First-principles data

According to RPBE, B19 PdTi has a magnetic moment per atom of 0.00 μ_B/atom.